Calculated properties

1. delta-niobium mononitride(100): r2SCAN surface energy σ 1.22 J/m2
2. Ga₃InAs₄ structure under an imposed strain of +1.7%: PBEsol mixing energy relative to the binary end members 17.3 meV atom⁻¹
3. NV⁻ in 3C-SiC with cap Ge+Ge at (0, +0.6, 0)% strain, 2.955% ¹³C and 0.5% ²⁹Si: VASP (HSE06) and PyCCE expected number of nuclear memories per defect 0.429, free-induction decay time T2* 2.64 µs, T2^Hahn 1.38 ms
4. PbLiBr₃ (space group Cmcm): HSE06 with spin-orbit coupling theoretical energy gap 3.45 eV
5. Sn₂GaNb₄Ti (space group I4/mcm): r2SCAN volume 18.1 Å^3/atom
6. half-Heusler zirconium nickel stannide: r2SCAN+rVV10 crystallographic density Dx 7.88 g/cc, energy above the convex hull of competing phases -191 meV atom⁻¹, cohesive energy Ec 5.56 eV per atom [experiment: density = 7.81 g/cm³ (MgAgAs type, X-ray density, X-ray powder diffraction)]
7. CdTe with 10^16.9 lithium dopant atoms per cubic centimetre, synthesized at 650 °C with the anion share set to 1: HSE (33% exact exchange) defect energies in mass action log10 hole carrier concentration (cm-3) 16.92, log₁₀(compensating charge density/cm⁻³) 14.38, supersaturation Δμ -0.808 eV
8. Ba3OTe (space group Pnma): r2SCAN+rVV10 enthalpy of formation -1.83 eV per atom
9. LaThN2 (space group R-3m): PBE crystallographic density Dx 9.21 g/cc, energy above the convex hull of competing phases -60 meV atom⁻¹, cohesive energy Ec 6.74 eV per atom, total density of states (TDOS) at EF 0.35 per eV per atom
10. ScSF (space group P4/nmm): r2SCAN volume 13.7 Å^3/atom
11. LuAuBi (space group F-43m): r2SCAN+rVV10 theoretical energy gap 0.00 eV
12. Hf2PON (space group P3m1): r2SCAN volume 14.1 Å^3/atom
13. LiBaH3 (space group Pm-3m): HSE06 theoretical smallest direct gap 3.65 eV
14. DyNi2BeSi (space group P4/nmm): r2SCAN (remark: 4f moments left out) magnetic moment per atom 0.00 μB per atom
15. dilithium metasilicate (space group Cmc2₁), neutral Si vacancy, under silicon-rich conditions: r2SCAN formation enthalpy 12.18 eV
16. Ni₄La₃Ge₂Si₂ (space group I4/mmm): r2SCAN+rVV10 magnetic moment per atom 0.00 μB per atom